Computed values

At the DFT-r2SCAN level, Sr2YAlO5 [Imma] shows a density of 4.60 g/cm³, an energy above competing phases of 73 meV/atom and a cohesive energy of 6.14 eV/atom.
At the DFT-r2SCAN level, TlBiS2 [R-3m] shows a density of 7.26 g/cm³, an energy above competing phases of -19 meV/atom and a cohesive energy of 3.06 eV/atom.
At the DFT-PBEsol level, Th2CH2 [P-3m1] shows a density of 10.30 g/cm³, an energy above competing phases of -82 meV/atom and a states at Fermi level of 0.23 per eV per atom.
According to r²SCAN+rVV10, CsKIn2Sb2Te2 [P-1] has a density of 4.80 g/cm³, an energy above competing phases of 44 meV/atom and a cohesive energy of 2.86 eV/atom.
According to DFT-r2SCAN, SrBiSbO6 [P312] has a density of 6.22 g/cm³, an energy above competing phases of 15 meV/atom and a cohesive energy of 4.41 eV/atom.
According to DFT-r2SCAN, MgGaAlSnN4 [I-4] has a density of 5.00 g/cm³, an energy above competing phases of 37 meV/atom and a cohesive energy of 4.60 eV/atom.
At the DFT-r2SCAN level, Ba2Ag2CdTe2SeF2 [Imm2] shows a density of 6.17 g/cm³ and a cohesive energy of 3.82 eV/atom.
According to DFT-r2SCAN, CaCoN [P4/mmm] has a density of 4.16 g/cm³, an energy above competing phases of 23 meV/atom and a cohesive energy of 4.55 eV/atom.
According to r²SCAN+rVV10, AcNbO4 [P21/c] has a density of 6.80 g/cm³, an energy above competing phases of 72 meV/atom and a cohesive energy of 7.06 eV/atom.
At the DFT-r2SCAN level, TlScSiSeS3 [P212121] shows a density of 4.46 g/cm³, an energy above competing phases of 29 meV/atom and a cohesive energy of 4.36 eV/atom.
According to r²SCAN+U, α-mercuric chromate has a density of 6.06 g/cm³ and an energy above competing phases of -14 meV/atom. Measurements on it find a density of 6.14 g/cm³.
At the r²SCAN+rVV10 level, Ga4SbP3 [Pmn21] shows a density of 4.68 g/cm³, an energy above competing phases of 42 meV/atom and a cohesive energy of 3.59 eV/atom.
At the DFT-r2SCAN level, Li2Ni2Ga3 [R-3m] shows a density of 5.53 g/cm³, an energy above competing phases of 99 meV/atom, a cohesive energy of 3.29 eV/atom and a states at Fermi level of 0.31 per eV per atom.
At the DFT-r2SCAN level, HfRu(CN)6 [Fm-3m] shows a density of 2.40 g/cm³, an energy above competing phases of 154 meV/atom and a cohesive energy of 6.39 eV/atom.
At the DFT-r2SCAN level, KMnS2 [P-1] shows a density of 2.99 g/cm³ and a cohesive energy of 3.64 eV/atom.
According to r²SCAN+rVV10, SrZnAsF [R-3m] has a density of 5.17 g/cm³, an energy above competing phases of 51 meV/atom and a cohesive energy of 3.97 eV/atom.
At the DFT-r2SCAN level, BiTcO5 [P-1] shows a density of 5.45 g/cm³, an energy above competing phases of -10 meV/atom and a cohesive energy of 4.69 eV/atom.
At the r²SCAN+rVV10 level, Cs2Sc4S5 [P-1] shows a density of 2.89 g/cm³, a cohesive energy of 4.94 eV/atom and a states at Fermi level of 0.43 per eV per atom.
At the r²SCAN+rVV10 level, β-copper(I) chloride shows a density of 4.37 g/cm³, an energy above competing phases of 57 meV/atom and a cohesive energy of 3.28 eV/atom. In the lab, CuCl (F-43m) shows a cohesive energy of 3.16 eV per atom (heats of formation). In the lab, CuCl (cubic, F-43m) shows a density of 4.14 g/cm³ (298 K).
At the r²SCAN+U level, Tl2VF4 [I4/mmm] shows a density of 7.42 g/cm³ and an energy above competing phases of 31 meV/atom.
At the DFT-r2SCAN level, Ba3GeO5 [I4/mcm] shows a density of 6.02 g/cm³, an energy above competing phases of -9 meV/atom and a cohesive energy of 5.42 eV/atom. Experimentally, Ba3GeO5 (tetragonal) has a density of 5.79 g/cm³.
At the DFT-r2SCAN level, β-zinc molybdate shows a density of 5.72 g/cm³, an energy above competing phases of -26 meV/atom and a cohesive energy of 5.06 eV/atom. Measurements on ZnMoO4 (P-1) find a density of 4.34 g/cm³.
According to r²SCAN+rVV10, SrAg2Sn2Cl8 [Pnn2] has a density of 3.86 g/cm³, an energy above competing phases of 84 meV/atom and a cohesive energy of 3.34 eV/atom.
At the DFT-r2SCAN level, Ti2TaPtC2Bi [P2/m] shows a density of 11.23 g/cm³, an energy above competing phases of 67 meV/atom, a cohesive energy of 6.54 eV/atom and a states at Fermi level of 0.39 per eV per atom.
At the r²SCAN+U level, Ba4La2Fe3GaO12F2 [P4mm] shows a density of 6.22 g/cm³ and an energy above competing phases of 45 meV/atom.
According to r²SCAN+rVV10, BaAgCuGeS4 [I-4] has a density of 4.79 g/cm³, an energy above competing phases of 21 meV/atom and a cohesive energy of 4.18 eV/atom.
According to DFT-r2SCAN, ScZr5N4 [C2/m] has a density of 6.38 g/cm³, an energy above competing phases of 66 meV/atom, a cohesive energy of 6.77 eV/atom and a states at Fermi level of 0.39 per eV per atom.
At the DFT-r2SCAN level, Lu2Ir3Al9 [Cmcm] shows a density of 8.56 g/cm³, an energy above competing phases of -97 meV/atom, a cohesive energy of 5.37 eV/atom and a states at Fermi level of 0.30 per eV per atom.
At the r²SCAN+rVV10 level, LiLa6Cu5Bi8 [I-4] shows a density of 9.26 g/cm³ and a cohesive energy of 4.20 eV/atom.
According to DFT-r2SCAN, Nb3OsN [Im-3] has a density of 10.82 g/cm³, an energy above competing phases of 122 meV/atom, a cohesive energy of 7.02 eV/atom and a states at Fermi level of 0.71 per eV per atom.
At the r²SCAN+rVV10 level, Cu2Cd3Zn4GeS10 [Pmm2] shows a density of 4.53 g/cm³, an energy above competing phases of 37 meV/atom and a cohesive energy of 3.41 eV/atom.
According to DFT-r2SCAN, CoSi4 [P3121] has a density of 4.17 g/cm³, an energy above competing phases of 167 meV/atom, a cohesive energy of 4.75 eV/atom and a states at Fermi level of 0.29 per eV per atom.